First-principles data

compound  space group  method  theoretical smallest direct gap [eV]
SnBi$_{2}$CaO$_{6}$  R3  DD-r2SCANH  4.777